[r2SCAN] Mg3B14C6N8 [P-3, trigonal]: cell volume per atom = 9 Å3/atom
[r2SCAN+rVV10, with faces that a learned potential relaxed and DFT didn't] ScGeTe [P4/nmm]: 5 nm particle formation energy from slabs optimized with a machine learning potential rather than DFT = -0.780 eV atom⁻¹
[r2SCAN] CuVMo3S8 [P21/c, monoclinic]: cell volume per atom = 18 Å3/atom
[RPBE] Na2PtCuSn2 [P21/c, monoclinic], (011) face: H adsorption energy (RPBE) = -0.15 eV, energy of adsorption of OH (GGA-RPBE) = -0.41 eV, relative adsorption energy Ead(H) − Ead(OH) at the RPBE level = 0.26 eV